compound	symmetry	theory	result
tetragonal Sc$_2$MgRh$_3$	P4/mmm	DFT-r2SCAN	formation energy from the elements -0.93 eV atom⁻¹
simple cubic Bi	Pm-3m	r2SCAN+rVV10	intensity reflection coefficient at 450 nm 98 %; intensity reflection coefficient at 550 nm 98 %; intensity reflection coefficient at 633 nm 98 %; intensity reflection coefficient at 650 nm 98 %
monoclinic CuScS$_2$	C2/m	DFT-r2SCAN	nearest-neighbour bond length d(Cu–S) 2.23 Å; nearest-neighbour bond length d(Sc–S) 2.55 Å
orthorhombic Y$_3$GaO$_6$	Cmc2$_1$	DFT-r2SCAN	pressure coefficient of the band gap dE_g/dP 23.2 meV/GPa; calculated band gap volume deformation potential -3.47 eV; calculated change in the smallest direct energy gap per unit volumetric strain -3.89 eV; B 149 GPa
LaMgRhGe2	I-4m2	DFT-r2SCAN	bulk modulus B$_0$ 100 GPa
La3ZnAl2	P-3m1	DFT-r2SCAN	density of states at the Fermi level 0.82 per eV per atom
LuMo6Se8	R-3	DFT-r2SCAN	ε$_2$^inter(0.5 eV) 8.6; ε$_2$^inter(0.75 eV) 3.9; ε$_2$^inter(1 eV) 2.3; ε$_2$^inter(1.25 eV) 2.2; ε$_2$^inter(1.5 eV) 6.3; ε$_2$^inter(2 eV) 13
Cu2InCrO4	P-3m1	r2SCAN+U shifted to the HSE06 gap	n(0) 2.22; electronic contribution to the dielectric constant 4.91; refractive index at a wavelength of 589 nm 2.31; double refraction at long wavelengths 0.171; birefringence at 589 nm 0.214; energy at which direct absorption first reaches 1 per micrometre 3.70 eV